According to r²SCAN, La1 Sn7 Y2 (space group Cmmm) has a ΔH_f of -0.57 eV/atom.

According to r²SCAN, Ag7 Ga3 (space group C2/m) has a ΔH_f of 0.03 eV/atom.

At the r2SCAN+rVV10 level, C10H2Ag4O8 (space group P21/c) shows a ΔH_f of -0.51 eV/atom.

According to r2SCAN+rVV10, Ba3 Pt1 S2 (space group Immm) has a ΔH_f of -1.85 eV/atom.

According to r²SCAN, Cu3 Ni3 Te8 (space group R-3m) has a ΔH_f of -0.13 eV/atom.

According to r²SCAN, Ba4 Pd1 Si3 (space group Pmm2) has a ΔH_f of -0.53 eV/atom.

According to r²SCAN, La3 Zn1 (space group P4/mmm) has a ΔH_f of -0.19 eV/atom.

At the r2SCAN+rVV10 level, Cs1 Ga1 Pb1 Se3 (space group Cmcm) shows a ΔH_f of -0.94 eV/atom.